First-principles data

Compound, System, Theory, Remark, Result
vacuum-separated HfO2 (001) slab containing 6 cation planes and constructed from the non-centrosymmetric orthorhombic structure (space group Pca2_1), "polar c axis, 1×2 supercell, 3 OH⁻ adsorbed on the positive surface and as many H⁺ on the negative surface per 52 Å² cell", r2SCAN+rVV10, not checked against measurements; sensitive to the arrangement of H; the k-mesh can miss a band edge, surface ionization energy at the positive end of the polarization 7.16 eV; ionisation potential at the negatively polarised face 6.43 eV; χ (P⁺ surface) 2.76 eV; electron affinity χ of the negatively poled surface 2.02 eV; calculated E_gap (counting any surface states) 4.40 eV
vacuum-separated Hf0.5Zr0.5O2 (101) slab containing 8 cation planes and constructed from the non-centrosymmetric orthorhombic structure (space group Pca2_1), "polar c axis, alternating Hf/Zr planes, 2 × (F⁻ added to the positive face, O → F on the negative face) per 37 Å² surface cell", one-shot HSE06 on r2SCAN+rVV10 orbitals and geometries, this method missed its lab check; it may have no barrier to the lower form; only metastable; the k-mesh can miss a band edge, IE from the bulk valence band edge (P⁺ face) 6.90 eV; bulk-based ionization potential (IP) of the negative polar face 8.04 eV
unsupported (101) nanosheet comprising 12 cationic layers of m-ZrO2 (P21/c), adsorbate-free, one-shot HSE06 on r2SCAN+rVV10 orbitals and geometries, not checked against measurements; the k-mesh can miss a band edge, ionization energy averaged over both surfaces 6.94 eV; E_vac − E_CBM averaged over both faces 1.50 eV; calculated E_gap (counting any surface states) 5.44 eV
isolated slab of 6 cation layers cleaved from bulk brookite TiO2 parallel to (100), "NH3 adsorbed on both surfaces at 1 per 28 Å² each, indexed to lattice parameters 9.2, 5.4 and 5.1 Å", one-shot HSE06 on r2SCAN+rVV10 orbitals and geometries, this method missed its lab check; sensitive to the arrangement of H; the k-mesh can miss a band edge, ionization energy (IE) from the bulk VBM to the mean vacuum level of the two faces 6.83 eV